DFT results

At the HSE06 hybrid DFT level, PNO [Cc] (+3% biaxial strain in the (001) plane) shows a calculated smallest direct gap of 7.053 eV.